Simulation summary

Q: What does r²SCAN give for K$_2$LiSb$_3$O$_9$ [P$\bar{3}$, trigonal]?
A: The formation energy per atom is -1.73 eV per atom.

Q: What does r²SCAN+U+rVV10 give for Sn2VO5 [Pc]?
A: The formation energy per atom is -2.08 eV per atom.

Task: estimate the r²SCAN result for BaSnRuO$_5$ [Pmma, orthorhombic].
Answer: formation energy per atom -1.86 eV per atom

Task: estimate the r²SCAN result for Zn$_3$WO$_5$ [Cmc2$_1$, orthorhombic].
Answer: formation energy per atom -1.63 eV per atom

Task: estimate the r²SCAN+U result for SrCoO$_2$F [P2$_1$/c, monoclinic] (no spin).
Answer: formation energy per atom -2.52 eV per atom

Task: estimate the r²SCAN+rVV10 result for CdAl$_3$Sb$_5$ [P2$_1$, monoclinic].
Answer: formation energy per atom -0.16 eV per atom

Task: estimate the r²SCAN result for Mo$_3$O$_5$ [Pnnm, orthorhombic] (no spin).
Answer: formation energy per atom -1.87 eV per atom

Task: estimate the r²SCAN result for Ba$_2$SnGeO$_6$ [R$\bar{3}$m, rhombohedral].
Answer: formation energy per atom -2.44 eV per atom